Task: estimate the MACE-MPA-0+D3(BJ) (machine-learned potential) result for Zn3MgO4 in R-3m, No. 166.
Answer: formation enthalpy -1.9 eV per atom

Task: estimate the HISS result for BiGa3SeTe5 in Cm, No. 8.
Answer: theoretical bandgap energy 0.6 eV

Task: estimate the DFT-LDA result for Pd5NiV2 in I4/mmm, No. 139.
Answer: net spin moment 0.3 μB per atom

Q: What does vdW-DF3-opt1 give for HgHfTe2 in R-3m, No. 166?
A: The mean atomic volume is 34 Å³ per atom.

Q: What does DFT-LDA give for Ga2In2Co2Fe in Fmmm, No. 69 (remark: doubtful: the cells may be in different spin or electronic states, so their differences needn't come from the stated change)?
A: The mean density of states in a window of roughly ±0.4 eV centred on E_F is 0.788 states/eV per atom.

Q: What does r2SCAN meta-GGA give for SrTiSb in I4/mmm (on the lattice of SrScSb)?
A: The net spin moment is 0.7 μB per atom.

Task: estimate the GGA-PBEsol result for RbSe3Br in R3m, No. 160.
Answer: formation enthalpy -0.4 eV per atom

Q: What does PBEsol+DMFT give for NbSrP2O8 in C2/m, No. 12?
A: The largest screened d-shell local moment in the paramagnetic phase is 0.936 μ_B and the largest instantaneous d-shell moment m_inst is 1.493 μ_B.